According to PBEsol, Al1 Ga1 P2 (Cm, no. 8) (at the lattice parameters of GaAlAs₂) (remark: doubtful) has a mean electronic relative permittivity of 9.998 and a long-wavelength refractive index (mean over directions) of 3.162.

According to r²SCAN, Ca2 O6 Sc1 Ta1 (Fm3̄m, no. 225) has a mean electronic relative permittivity of 4.303, a long-wavelength refractive index (mean over directions) of 2.074 and a birefringence (extraordinary less ordinary index) of 0.000.

According to PBEsol, Cu2 La1 Lu1 O2 Se2 (P4mm, no. 99) ((100)-plane biaxial strain: +2%) (remark: doubtful) has a mean electronic relative permittivity of 8.628 and a long-wavelength refractive index (mean over directions) of 2.937.

According to PBEsol, La1 O3 Y1 (C2/m, no. 12) has a mean electronic relative permittivity of 4.703 and a long-wavelength refractive index (mean over directions) of 2.169.

At the HLE16 level, As3 P1 Si2 Sr2 (C2, no. 5) shows a mean electronic relative permittivity of 8.546 and a long-wavelength refractive index (mean over directions) of 2.923.

According to r²SCAN, ZrNb3O6 (R-3) has a mean electronic relative permittivity of 6.374 and a long-wavelength refractive index (mean over directions) of 2.525.

According to r²SCAN, palmierite-type Sr₃V₂O₈ has a mean electronic relative permittivity of 3.590, a long-wavelength refractive index (mean over directions) of 1.895 and a birefringence (extraordinary less ordinary index) of 0.012.

According to r²SCAN+D3(BJ), SrPdO3 (C2/m) (+1% biaxial strain in the (010) plane) has a mean electronic relative permittivity of 5.491 and a long-wavelength refractive index (mean over directions) of 2.343.